optB88-vdW//rev-vdW-DF2 run on MoO2Cl2 adsorbed on Mo(321) precovered with 5.4 Al per nm², 1.11 nm² cell (remark: the same calculation in rev-vdW-DF2 missed its lab check on clean surfaces; it may split as it lands; an adsorbed state may be short-lived) finished: weakening of adsorption relative to the clean surface (positive if weaker) = 0.74 eV